r2SCAN gives the (310) face of radium tantalum oxide RaTaO3 [Pm-3m] a surface energy of 1.17 J/m2.
r2SCAN gives the (211) face of intermetallic La4Mg6IrSn6 [Im-3m] a surface energy of 1.02 J/m2.
r²SCAN+rVV10 gives the (011) face of cesium dysprosium zinc selenide CsDyZnSe3 [Cmcm] a surface energy of 0.51 J/m2.
r2SCAN predicts that the (100) face of lead oxide Pb3O4 [Pbam] has a surface energy of 0.32 J/m2.
r2SCAN predicts that the (01-12) face of intermetallic TaW2 [P-3m1] has a surface energy of 3.48 J/m2.
r²SCAN+rVV10 gives the (10-10) face of holmium erbium tantalum boride HoErTaB6 [P-6m2] a surface energy of 2.69 J/m2.
r2SCAN gives the (001) face of TaNb11Si11B [Imm2] a surface energy of 1.78 J/m2.
r2SCAN predicts that the (100) face of cubic Hf3N4 (remark: may be polar) has a surface energy of 2.14 J/m2.
r2SCAN predicts that the (100) face of LaY3Hf2Ta2N10 [Amm2] has a surface energy of 1.32 J/m2.
r2SCAN predicts that the (111) face of Cr2GeO6 [Pnma] has a surface energy of 0.74 J/m2.
r2SCAN predicts that the (001) face of Cs2W3O8F4 [C2] has a surface energy of 0.17 J/m2.
PBEsol predicts that the (112) face of lutetium scandium oxide Lu4Sc11O21 [P-1] has a surface energy of 1.27 J/m2.